DFT results

Q: What does r2SCAN+U and HSE06 give for UB4O8 (C2/c)?
A: The static k value is 12.

Task: estimate the r2SCAN and r2SCAN+rVV10 result for BaSrZnAs2 (Cmc21).
Answer: static k value 17